Simulation summary

1. polar o-phase (Pca21) Hf0.5Zr0.5O2 (011) film with 8 layers of metal ions and vacuum on both sides, polar axis c, Hf and Zr in alternate planes, with 1 × (NH2⁻ added on the positive face and H⁺ added on the negative face) per 37 Å² cell: r2SCAN+rVV10 (remark: not checked against measurements) mean Bader charge of the cations in cation layer 7 from the face the polarization points toward 2.68 e, mean Bader charge of the cations in cation layer 8 from the face the polarization points toward 2.62 e
2. polar o-phase (Pca21) HfO2 (011) film with 8 layers of metal ions and vacuum on both sides, polar axis c, with 2 × (OH⁻ added on the positive face and H⁺ added on the negative face) per 37 Å² cell: r2SCAN+rVV10 (remark: not checked against measurements; it may have no barrier to the lower form; only metastable) mean Bader charge of the cations in cation layer 7 from the face the polarization points toward 2.65 e, mean Bader charge of the cations in cation layer 8 from the face the polarization points toward 2.60 e